According to r2SCAN+rVV10, the band of the skeletal bend at CH bonded to two C and Ru (mixed with the Ru-C stretch of C bonded to O and Ru; skeletal bend at Ru bonded to six C and O; the lower in wavenumber of 2 such; one mode per cell) at the reacting site after the step Ru(chd)(CO)3 → Ru(chd)(CO)2* + CO (chd = 1,3-cyclohexadiene) on OH-terminated α-cristobalite SiO$_2$(101) with 4.9 single Si-OH groups per nm² (1.6 nm² cell) (remark: the product may have lower forms) has a contribution of the assigned motion to the band of 28 %.

According to r2SCAN+rVV10, the band of the skeletal bend at C bonded to three C and Pt (mixed with the skeletal bend at CH bonded to two C and Pt; the higher in wavenumber of 2 such; one mode per cell) at the reacting site after the step Pt(MeCp)Me3 → Pt(MeCp)Me2* + Me* on Ru(0001), with a quarter layer of O in hcp hollows (2×2) (1.0 nm² cell) (remark: the product may have lower forms) has a contribution of the assigned motion to the band of 61 %.